Simulation summary

attack of HF₂⁻ on SiF₃-OGa(OH)₂(H₂O) (a cluster representing gallium silicate) that breaks the Si–O bond in water, 3 additional explicit H₂O, etchant at 1 mol L⁻¹, associative reaction path
functional: PBE0-D3(BJ)/SMD//B3LYP-D4
remark: this method missed its lab check; includes the metal's uptake of water; the metal may hold too few waters; forms with a further bridge, which can be much lower, were left out
reactant-complex free energy at 25 °C, referenced to the free reactants: -15.6 kJ mol⁻¹
Gibbs free energy of the first transition state (Si-F bond formation and H transfer) relative to the separated reactants at 25 °C: 2.5 kJ mol⁻¹
free-energy difference at 25 °C (first intermediate, an adduct, minus separated reactants): -31.9 kJ mol⁻¹
ΔG(IM2) relative to isolated reactants (adduct, T = 25 °C): -27.7 kJ mol⁻¹
relative Gibbs energy of TS3 at 25 °C (Si-F bond formation and H transfer, separated reactants = 0): -7.3 kJ mol⁻¹
relative Gibbs energy of intermediate 3 (adduct, 25 °C, separated reactants = 0): -53.8 kJ mol⁻¹

aqueous AlCl₂(H₂O)-SbH₂ + H₃PO₄ reaction (Al–Sb cleavage, AlSb cluster model), plus 3 explicit H2O, etchant conc. 1 M, route beginning with attachment of the incoming group to the metal
functional: ωB97M-V/C-PCM//B3LYP-D4
remark: this method missed its lab check; includes the metal's uptake of water; the metal may hold too few waters
reactant-complex free energy at 25 °C, referenced to the free reactants: -1.8 kJ mol⁻¹
Gibbs free energy of the first transition state (Al-O bond formation and H transfer) relative to the separated reactants at 25 °C: 20.1 kJ mol⁻¹
relative free energy of the pre-cleavage intermediate carrying a new non-aqua ligand on the metal (25 °C, sum of isolated reactants set to zero): -38.4 kJ mol⁻¹
G_rel of the second TS (Al–Sb bond rupture with 2 H transfers, 25 °C, isolated reactants = 0): -6.3 kJ mol⁻¹
ΔG of the product complex vs. separated reactants (25 °C): -121.1 kJ mol⁻¹

the aqueous cleavage of the Si-O bond of Si(OH)2F-OH by H2F3⁻, 3 further explicit waters, etchant at 1 mol/L, associative path
functional: PBE0-D3(BJ)/SMD//B3LYP-D4
remark: this method missed its lab check
reactant-complex free energy at 25 °C, referenced to the free reactants: -4.3 kJ mol⁻¹
relative Gibbs energy of TS1 (Si-F formation, 25 °C, separated reactants taken as zero): 34.6 kJ mol⁻¹
free-energy difference at 25 °C (first intermediate, an adduct, minus separated reactants): 4.0 kJ mol⁻¹
Gibbs energy ΔG at 25 °C of transition state 2 (3 hydrogen transfers) referenced to infinitely separated reactants: 19.0 kJ mol⁻¹
ΔG(IM2) relative to isolated reactants (adduct, T = 25 °C): 12.5 kJ mol⁻¹
ΔG‡ for Si-O bond cleavage via TS3 measured from the separated reactants at 25 °C: 23.3 kJ mol⁻¹

the aqueous cleavage of the Y-O bond of Y(OH)2(H2O)-OY(OH)2(H2O) (a cluster model of Y2O3) by H3PO4, 3 further explicit waters, etchant at 1 mol/L, a path on which the metal first binds the new group
functional: LC-ωPBE-D3(BJ)/SMD//B3LYP-D4
remark: this method missed its lab check; includes the metal's uptake of water; the metal may hold too few waters; forms with a further bridge, which can be much lower, were left out
reactant-complex free energy at 25 °C, referenced to the free reactants: -138.1 kJ mol⁻¹
ΔG for forming the first intermediate, with the bond unbroken and a new non-water ligand on the metal, from the separate reactants at 25 °C: -168.2 kJ mol⁻¹
ΔG of the product complex vs. separated reactants (25 °C): -149.5 kJ mol⁻¹

Ta–O bond cleavage in TaO(OH)₂-OTaO(OH)₂ (a cluster model of Ta₂O₅) by HF together with H₃O⁺ in aqueous solution, reactants plus 3 explicit H2O, preformed etchant complex conc. 1 M, incoming group attaches to the metal first
functional: ωB97M-V/C-PCM//B3LYP-D4
remark: this method missed its lab check; includes the metal's uptake of water; the metal may hold too few waters; forms with a further bridge, which can be much lower, were left out
reactant-complex free energy at 25 °C, referenced to the free reactants: -160.1 kJ mol⁻¹

aqueous AlF₂(H₂O)-NHAl(OH)₂(H₂O) + HF reaction (Al–N cleavage, AlN cluster model), plus 3 explicit H2O, etchant conc. 1 M, route beginning with attachment of the incoming group to the metal
functional: r2SCAN-D4/SMD//B3LYP-D4
remark: this method missed its lab check; includes the metal's uptake of water; the metal may hold too few waters; forms with a further bridge, which can be much lower, were left out
reactant-complex free energy at 25 °C, referenced to the free reactants: -28.3 kJ mol⁻¹
relative Gibbs energy of TS1 (Al-F formation, 25 °C, separated reactants taken as zero): -3.6 kJ mol⁻¹
relative free energy of the pre-cleavage intermediate carrying a new non-aqua ligand on the metal (25 °C, sum of isolated reactants set to zero): -49.2 kJ mol⁻¹
ΔG(separated reactants → TS2) for Al–N bond cleavage with transfer of hydrogen at 25 °C: -2.6 kJ mol⁻¹
ΔG of the product complex vs. separated reactants (25 °C): -110.8 kJ mol⁻¹

Si–Si backbond rupture by NH₂O⁻ in an aqueous medium at a Si(100) site modeled as SiHF-Si on an edge of a Si10 cage with H termination, 3 additional explicit H₂O, etchant at 1 mol L⁻¹, associative reaction path
functional: ωB97M-V/C-PCM//B3LYP-D4
remark: this method missed its lab check
reactant-complex free energy at 25 °C, referenced to the free reactants: 20.4 kJ mol⁻¹
free-energy difference at 25 °C (first intermediate, an adduct, minus separated reactants): -50.0 kJ mol⁻¹
free energy of the second transition state (Si–O bond formation and hydrogen transfer) with respect to the isolated reactants at 25 °C: 2.6 kJ mol⁻¹
ΔG(IM2) relative to isolated reactants (adduct, T = 25 °C): -25.4 kJ mol⁻¹
free energy of the third TS referenced to infinitely separated reactants (Si–Si breaks) at 25 °C: -25.5 kJ mol⁻¹
Gibbs free energy of intermediate 3 (bond cleaved, new group on the central atom) relative to the separated reactants at 25 °C: -50.0 kJ mol⁻¹

reaction in water in which HO₂⁻ retains its O–O bond while cleaving the Si–O bond of a Si(OH)F₂-OSi(OH)₃ cluster used to model SiO₂, 3 additional explicit H₂O, etchant at 1 mol L⁻¹, associative reaction path
functional: ωB97M-V/SMD//B3LYP-D4
remark: this method missed its lab check
reactant-complex free energy at 25 °C, referenced to the free reactants: -45.9 kJ mol⁻¹
Gibbs free energy of the first transition state (Si-O bond formation and H transfer) relative to the separated reactants at 25 °C: -5.9 kJ mol⁻¹
free-energy difference at 25 °C (first intermediate, an adduct, minus separated reactants): -46.1 kJ mol⁻¹
ΔG‡(TS2) with respect to the separated reactants for Si–O bond formation at 25 °C: -9.3 kJ mol⁻¹
ΔG(IM2) relative to isolated reactants (adduct, T = 25 °C): -16.8 kJ mol⁻¹
Gibbs free energy change at 25 °C from the separated reactants to the third transition state (3 H transfers): 16.0 kJ mol⁻¹

B–O bond cleavage in B(OH)₂-OSi(OH)₃ (a borosilicate glass cluster model) by HF in aqueous solution, 2 additional explicit H₂O, etchant at 1 mol L⁻¹, associative reaction path
functional: LC-ωPBE-D3(BJ)/SMD//B3LYP-D4
remark: this method missed its lab check
reactant-complex free energy at 25 °C, referenced to the free reactants: 22.3 kJ mol⁻¹
Gibbs free energy of the first transition state (B-F bond formation and H transfer) relative to the separated reactants at 25 °C: 62.8 kJ mol⁻¹
free-energy difference at 25 °C (first intermediate, an adduct, minus separated reactants): 28.5 kJ mol⁻¹
ΔG(IM2) relative to isolated reactants (adduct, T = 25 °C): 35.9 kJ mol⁻¹
ΔG‡ for B-O bond cleavage via TS3 measured from the separated reactants at 25 °C: 52.1 kJ mol⁻¹
ΔG of the product complex vs. separated reactants (25 °C): 18.9 kJ mol⁻¹

oxidative attack of H₂O₂ on the Ga–P bond of the Ga(OH)₂(H₂O)–PH₂ cluster model of GaP in water, 6 additional explicit water molecules, 1 M etchant, stepwise oxidation
functional: ωB97M-V/SMD//B3LYP-D4
remark: this method missed its lab check; includes the metal's uptake of water; the metal may hold too few waters
reactant-complex free energy at 25 °C, referenced to the free reactants: -4.5 kJ mol⁻¹
relative Gibbs energy of TS1 (Ga-O formation, 25 °C, separated reactants taken as zero): 43.9 kJ mol⁻¹
ΔG for forming the first intermediate, with the bond unbroken and a new non-water ligand on the metal, from the separate reactants at 25 °C: -6.2 kJ mol⁻¹
ΔG(separated reactants → TS2) at 25 °C (H transfer): 66.6 kJ mol⁻¹
ΔG of the second intermediate vs. separated reactants (bond intact, new ligand other than H2O on the metal, 25 °C): 12.1 kJ mol⁻¹
ΔG of the product complex vs. separated reactants (25 °C): -355.6 kJ mol⁻¹

the aqueous cleavage of the Ge-O bond of Ge(OH)3-OGe(OH)3 (a cluster model of GeO2) by HF2⁻ with NH4⁺, 3 further explicit waters, etchant at 1 mol/L, its parts already together, associative path
functional: r2SCAN-D4/SMD//B3LYP-D4
remark: this method missed its lab check
reactant-complex free energy at 25 °C, referenced to the free reactants: -7.6 kJ mol⁻¹

the aqueous cleavage of the Si-O bond of SiH(GeH3)2-OH (a cluster model of SiGe) by acid hydrolysis with H3O⁺, 3 further explicit waters, etchant at 1 mol/L, associative path
functional: ωB97M-V/SMD//B3LYP-D4
remark: this method missed its lab check; probably too high, as the hydronium must stay beside the bond
reactant-complex free energy at 25 °C, referenced to the free reactants: 28.5 kJ mol⁻¹
Gibbs free energy of the first transition state (Si-O bond formation and H transfer) relative to the separated reactants at 25 °C: 54.3 kJ mol⁻¹
G_rel of the intermediate (adduct, 25 °C, separated reactants as reference): 44.4 kJ mol⁻¹
ΔG(separated reactants → TS2) for Si–O bond cleavage with transfer of hydrogen at 25 °C: 54.1 kJ mol⁻¹

the aqueous cleavage of the Si-N bond of Si(NH2)(OH)2-NHSiH3 (a cluster model of silicon nitride) by F⁻ with NH4⁺, 3 further explicit waters, etchant at 1 mol/L, its parts already together, associative path
functional: r2SCAN-D4/SMD//B3LYP-D4
remark: this method missed its lab check
reactant-complex free energy at 25 °C, referenced to the free reactants: 9.0 kJ mol⁻¹
relative Gibbs energy of TS1 (Si-F formation, 25 °C, separated reactants taken as zero): 36.2 kJ mol⁻¹
free-energy difference at 25 °C (first intermediate, an adduct, minus separated reactants): 22.2 kJ mol⁻¹
ΔG(separated reactants → TS2) at 25 °C (H transfer): 30.7 kJ mol⁻¹
ΔG(IM2) relative to isolated reactants (adduct, T = 25 °C): 13.9 kJ mol⁻¹
ΔG(TS3, Si–N cleavage + H transfer) vs. separated reactants at 25 °C: 20.6 kJ mol⁻¹

Si–C bond cleavage in SiF₃-CH₂CH₂SiH₃ (SiC or SiCO cluster model) via acid hydrolysis with H₃O⁺ in water, 3 additional explicit H₂O, etchant at 1 mol L⁻¹, associative reaction path
functional: r2SCAN-D4/SMD//B3LYP-D4
remark: this method missed its lab check; probably too high, as the hydronium must stay beside the bond
reactant-complex free energy at 25 °C, referenced to the free reactants: 37.8 kJ mol⁻¹
G_rel of the intermediate (adduct, 25 °C, separated reactants as reference): 65.5 kJ mol⁻¹
Gibbs energy of the second transition state relative to the separated reactants (Si-O forms, Si-C breaks and 2 H transfers, 25 °C): 161.1 kJ/mol
ΔG of the product complex vs. separated reactants (25 °C): -43.8 kJ mol⁻¹

the aqueous oxidation of the Si-Ge bond of SiH2(GeH3)-GeH3 (a cluster model of SiGe) by HO2⁻, 1 further explicit water, etchant at 1 mol/L, multistep oxidation
functional: r2SCAN-D4/SMD//B3LYP-D4
remark: this method missed its lab check; with so few waters the separated reactants lie too high, so the etchant seems too reactive
reactant-complex free energy at 25 °C, referenced to the free reactants: 28.6 kJ mol⁻¹
relative Gibbs energy of TS1 (Si-O formation, 25 °C, separated reactants taken as zero): 30.4 kJ mol⁻¹
G_rel of the intermediate (adduct, 25 °C, separated reactants as reference): -2.9 kJ mol⁻¹
TS2 free energy at 25 °C referenced to infinitely separated reactants (Ge-O bond making, Si-Ge and O-O bond breaking): 0.5 kJ mol⁻¹
ΔG of the product complex vs. separated reactants (25 °C): -415.6 kJ mol⁻¹

B–O bond cleavage in B(OH)F-OSi(OH)₃ (a borosilicate glass cluster model) by HF in aqueous solution, 3 additional explicit H₂O, etchant at 1 mol L⁻¹, associative reaction path
functional: DLPNO-CCSD(T)/CBS//B3LYP-D4 plus ωB97M-V/SMD solvation
remark: this method missed its lab check
reactant-complex free energy at 25 °C, referenced to the free reactants: 19.8 kJ mol⁻¹
ΔG of the product complex vs. separated reactants (25 °C): -7.6 kJ mol⁻¹

rupture of the Si–N linkage of SiF₃–NHSiF₃ (a molecular model of silicon nitride) by HF and H₃O⁺ acting together in water, 1 M pre-complexed etchant, +3 explicit H2O, associative route
functional: PBE0-D3(BJ)/SMD//B3LYP-D4
remark: this method missed its lab check
reactant-complex free energy at 25 °C, referenced to the free reactants: 31.8 kJ mol⁻¹
free-energy difference at 25 °C (first intermediate, an adduct, minus separated reactants): 15.1 kJ mol⁻¹
ΔG(separated reactants → TS2) at 25 °C (H transfer): 25.1 kJ mol⁻¹
ΔG(IM2) relative to isolated reactants (adduct, T = 25 °C): 3.5 kJ mol⁻¹
ΔG‡ for Si-N bond cleavage via TS3 measured from the separated reactants at 25 °C: 13.6 kJ mol⁻¹

Si(OH)₃–NHBH₂ + H2O (aqueous Si–N cleavage assisted by H₃PO₄, SiBN cluster model), extra explicit H2O: 3, etchant: 1 mol/L, pathway: direct, no adduct
functional: ωB97M-V/C-PCM//B3LYP-D4
remark: this method missed its lab check
reactant-complex free energy at 25 °C, referenced to the free reactants: 16.4 kJ mol⁻¹

aqueous cleavage of the Sn-O bond of Sn(CH3)2(OH)-OSn(OH)2CH3 (a cluster model of a tin-oxo resist) by HF with H3O⁺, reactants plus 3 explicit H2O, preformed etchant complex conc. 1 M, incoming group attaches to the metal first
functional: ωB97M-V/SMD//B3LYP-D4
remark: this method missed its lab check; includes the metal's uptake of water; the metal may hold too few waters; forms with a further bridge, which can be much lower, were left out
reactant-complex free energy at 25 °C, referenced to the free reactants: -62.6 kJ mol⁻¹
Gibbs free energy of the first transition state (Sn-F bond formation and H transfer) relative to the separated reactants at 25 °C: -49.2 kJ mol⁻¹
relative free energy of the pre-cleavage intermediate carrying a new non-aqua ligand on the metal (25 °C, sum of isolated reactants set to zero): -80.8 kJ mol⁻¹
free energy of the second transition state with respect to the isolated reactants, Sn–O bond making and Sn–O bond breaking, 25 °C: -49.1 kJ mol⁻¹
ΔG of the product complex vs. separated reactants (25 °C): -69.5 kJ mol⁻¹

aqueous cleavage of the Sn-O bond of Sn(CH3)(OH)2-OSn(OH)2CH3 (a cluster model of a tin-oxo resist) by F⁻, plus 3 explicit H2O, etchant conc. 1 M, route beginning with attachment of the incoming group to the metal
functional: r2SCAN-D4/SMD//B3LYP-D4
remark: this method missed its lab check; includes the metal's uptake of water; the metal may hold too few waters; forms with a further bridge, which can be much lower, were left out
reactant-complex free energy at 25 °C, referenced to the free reactants: -17.4 kJ mol⁻¹
ΔG(isolated reactants → transition state 2) for cleavage of the Sn–O bond at 25 °C: -10.3 kJ mol⁻¹
ΔG of the product complex vs. separated reactants (25 °C): -26.1 kJ mol⁻¹

the aqueous cleavage of the Si-O bond of SiF3-OHf(OH)3 (a cluster model of a silicate of Hf) by F⁻, 3 further explicit waters, etchant at 1 mol/L, associative path
functional: PBE0-D3(BJ)/SMD//B3LYP-D4
remark: this method missed its lab check; includes the metal's uptake of water; the metal may hold too few waters; forms with a further bridge, which can be much lower, were left out
reactant-complex free energy at 25 °C, referenced to the free reactants: -29.8 kJ mol⁻¹
relative Gibbs energy of TS1 (Si-F formation, 25 °C, separated reactants taken as zero): -17.1 kJ mol⁻¹
free-energy difference at 25 °C (first intermediate, an adduct, minus separated reactants): -38.7 kJ mol⁻¹
Gibbs energy ΔG at 25 °C of transition state 2 (2 hydrogen transfers) referenced to infinitely separated reactants: -3.9 kJ mol⁻¹
ΔG(IM2) relative to isolated reactants (adduct, T = 25 °C): -18.9 kJ mol⁻¹
relative Gibbs energy of TS3 at 25 °C (Si-O bond formation and H transfer, separated reactants = 0): 1.7 kJ mol⁻¹

Si–N bond scission in SiF₃-N(CH₃)₂, a molecular model of SiCN, via acidic hydrolysis with H₃O⁺ in water, 3 additional explicit H₂O, etchant at 1 mol L⁻¹, associative reaction path
functional: DLPNO-CCSD(T)/CBS//B3LYP-D4 plus ωB97M-V/SMD solvation
remark: this method missed its lab check
reactant-complex free energy at 25 °C, referenced to the free reactants: 41.0 kJ mol⁻¹
Gibbs free energy of the first transition state (Si-O bond formation and H transfer) relative to the separated reactants at 25 °C: 43.0 kJ mol⁻¹
G_rel of the intermediate (adduct, 25 °C, separated reactants as reference): -35.0 kJ mol⁻¹
ΔG(separated reactants → TS2) for Si–N bond cleavage with transfer of hydrogen at 25 °C: 14.7 kJ mol⁻¹
ΔG of the product complex vs. separated reactants (25 °C): -87.8 kJ mol⁻¹

breaking of the Si-O bond in a cluster model of SiO₂, Si(OSiH₃)(OH)F-OSiH₃, on reaction with H₂PO₄⁻ in the aqueous phase, 3 additional explicit H₂O, etchant at 1 mol L⁻¹, associative reaction path
functional: PBE0-D3(BJ)/SMD//B3LYP-D4
remark: this method missed its lab check
reactant-complex free energy at 25 °C, referenced to the free reactants: -2.1 kJ mol⁻¹
relative Gibbs energy of TS1 (Si-O formation, 25 °C, separated reactants taken as zero): 22.6 kJ mol⁻¹
G_rel of the intermediate (adduct, 25 °C, separated reactants as reference): 15.2 kJ mol⁻¹
ΔG(separated reactants → TS2) for Si–O bond cleavage with transfer of hydrogen at 25 °C: 35.1 kJ mol⁻¹
ΔG of the product complex vs. separated reactants (25 °C): 12.4 kJ mol⁻¹

oxidation of the Si–Ge bond in the SiGe cluster model Si(OH)F₂-GeH₃ by HO₂⁻ in water, 3 additional explicit water molecules, 1 M etchant, stepwise oxidation
functional: ωB97M-V/C-PCM//B3LYP-D4
remark: this method missed its lab check
reactant-complex free energy at 25 °C, referenced to the free reactants: -38.2 kJ mol⁻¹
G_rel of the intermediate (adduct, 25 °C, separated reactants as reference): -52.0 kJ mol⁻¹
free energy of the second transition state (formation of the Ge-O bond, cleavage of the Si-Ge and O-O bonds and hydrogen transfer) with respect to the isolated reactants at 25 °C: -22.2 kJ mol⁻¹
ΔG of the product complex vs. separated reactants (25 °C): -514.0 kJ mol⁻¹

aqueous cleavage of the Si-H bond of Si-H on the dimer of a nine-atom cage cut from Si(100) and capped with H (a cluster model of silicon) by F⁻ with NH4⁺, 1 M pre-complexed etchant, +3 explicit H2O, associative route
functional: r2SCAN-D4/SMD//B3LYP-D4
remark: this method missed its lab check
reactant-complex free energy at 25 °C, referenced to the free reactants: 28.1 kJ mol⁻¹
relative Gibbs energy of TS1 (Si-F formation, 25 °C, separated reactants taken as zero): 72.0 kJ mol⁻¹
G_rel of the intermediate (adduct, 25 °C, separated reactants as reference): 61.6 kJ mol⁻¹
ΔG‡ of TS2 (Si–H scission with H transfer, 25 °C) measured from the separated reactants: 111.5 kJ mol⁻¹
ΔG of the product complex vs. separated reactants (25 °C): -7.7 kJ mol⁻¹

aqueous-phase hydrolysis of the In-As linkage by water in the In(OH)₂(H₂O)-AsH₂ cluster representing InAs, microsolvated by 3 additional waters, hydrolysis in pure water
functional: ωB97M-V/SMD//B3LYP-D4
remark: this method missed its lab check; includes the metal's uptake of water; the metal may hold too few waters
reactant-complex free energy at 25 °C, referenced to the free reactants: -7.4 kJ mol⁻¹
ΔG(isolated reactants → transition state 2) for cleavage of the In–As bond at 25 °C: 44.0 kJ mol⁻¹
ΔG of the product complex vs. separated reactants (25 °C): 37.1 kJ mol⁻¹

aqueous-phase hydrolysis of the Ge-Si linkage by water in the GeH₂(SiH₃)-SiH₃ cluster representing SiGe, model with 6 extra explicit waters, reacting directly in pure water without forming an adduct
functional: PBE0-D3(BJ)/SMD//B3LYP-D4
remark: this method missed its lab check
reactant-complex free energy at 25 °C, referenced to the free reactants: 17.4 kJ mol⁻¹
Gibbs free energy of the intermediate (bond cleaved, new group on the central atom) relative to the separated reactants at 25 °C: 177.1 kJ mol⁻¹
ΔG of the product complex vs. separated reactants (25 °C): 41.2 kJ mol⁻¹

the aqueous cleavage of the Si-N bond of Si(CH3)2(NH2)-NHSiH3 (a cluster model of SiCN) by HO2⁻ (keeping its O-O bond), 3 further explicit waters, etchant at 1 mol/L, associative path
functional: LC-ωPBE-D3(BJ)/SMD//B3LYP-D4
remark: this method missed its lab check
reactant-complex free energy at 25 °C, referenced to the free reactants: 12.7 kJ mol⁻¹
relative Gibbs energy of TS1 (Si-O formation, 25 °C, separated reactants taken as zero): 69.8 kJ mol⁻¹
G_rel of the intermediate (adduct, 25 °C, separated reactants as reference): 58.9 kJ mol⁻¹
ΔG(separated reactants → TS2) for Si–N bond cleavage with transfer of hydrogen at 25 °C: 80.6 kJ mol⁻¹
ΔG of the product complex vs. separated reactants (25 °C): 2.9 kJ mol⁻¹

F⁻ attack on a GeH₂(SiH₃)-SiH₃ cluster representing SiGe with Ge–Si bond rupture in aqueous medium, extra explicit H2O: 4, etchant: 1 mol/L, pathway: direct, no adduct
functional: ωB97M-V/SMD//B3LYP-D4
remark: this method missed its lab check
reactant-complex free energy at 25 °C, referenced to the free reactants: 21.3 kJ mol⁻¹
Gibbs energy of the first transition state relative to the separated reactants (Ge-F forms, Ge-O forms and Ge-Si breaks, 25 °C): 165.0 kJ/mol
Gibbs free energy of the intermediate (bond cleaved, new group on the central atom) relative to the separated reactants at 25 °C: 159.1 kJ mol⁻¹
ΔG(separated reactants → TS2) for Ge–F bond cleavage with transfer of hydrogen at 25 °C: 166.7 kJ mol⁻¹
ΔG of the product complex vs. separated reactants (25 °C): 34.1 kJ mol⁻¹

the aqueous cleavage of the Si-H bond of Si(SiH3)3-H (a cluster model of silicon) by F⁻, 2 further explicit waters, etchant at 1 mol/L, associative path
functional: ωB97M-V/C-PCM//B3LYP-D4
remark: this method missed its lab check
reactant-complex free energy at 25 °C, referenced to the free reactants: 30.3 kJ mol⁻¹
relative Gibbs energy of TS1 (Si-F formation, 25 °C, separated reactants taken as zero): 48.7 kJ mol⁻¹
G_rel of the intermediate (adduct, 25 °C, separated reactants as reference): 38.2 kJ mol⁻¹
ΔG‡ of TS2 (Si–H scission with H transfer, 25 °C) measured from the separated reactants: 109.5 kJ mol⁻¹
ΔG of the product complex vs. separated reactants (25 °C): -9.0 kJ mol⁻¹

reaction SiF₃-SiH₂F + HF (Si-Si cleavage, aqueous, Si cluster model), 3 additional explicit H₂O, etchant at 1 mol L⁻¹, associative reaction path
functional: ωB97M-V/C-PCM//B3LYP-D4
remark: this method missed its lab check
reactant-complex free energy at 25 °C, referenced to the free reactants: 8.4 kJ mol⁻¹
Gibbs energy of the first transition state relative to the separated reactants (Si-F forms, Si-O forms and H transfer, 25 °C): 43.9 kJ/mol
G_rel of the intermediate (adduct, 25 °C, separated reactants as reference): 40.1 kJ mol⁻¹
free energy of the second transition state (Si–Si bond breaking with hydrogen transfer) with respect to the isolated reactants at 25 °C: 111.6 kJ mol⁻¹
ΔG of the product complex vs. separated reactants (25 °C): -122.8 kJ mol⁻¹

aqueous Ge(OH)F₂-OSiH₃ + HCl reaction (Ge–O cleavage, SiGe oxide cluster model), 1 M pre-complexed etchant, +3 explicit H2O, associative route
functional: PBE0-D3(BJ)/SMD//B3LYP-D4
remark: this method missed its lab check
reactant-complex free energy at 25 °C, referenced to the free reactants: 18.4 kJ mol⁻¹
relative Gibbs energy of TS1 (Ge-Cl formation, 25 °C, separated reactants taken as zero): 22.6 kJ mol⁻¹
free-energy difference at 25 °C (first intermediate, an adduct, minus separated reactants): -6.6 kJ mol⁻¹
free energy of the second transition state (Ge–O bond formation and hydrogen transfer) with respect to the isolated reactants at 25 °C: 14.4 kJ mol⁻¹
ΔG(IM2) relative to isolated reactants (adduct, T = 25 °C): -8.9 kJ mol⁻¹
Gibbs free energy change at 25 °C from the separated reactants to the third transition state (2 H transfers): 12.8 kJ mol⁻¹